Simulation summary

| Formula | Space group | Theory | Remark | Energy of mixing ΔE_mix (reference states: Li2S and K2S, both in space group Fm-3m) [meV/atom] |
|---|---|---|---|---|
| K7LiS4 | P-43m | PET-OMAD-S (machine-learned potential) | doubtful: the cell and its end members may not have kept one structure | 70.33 |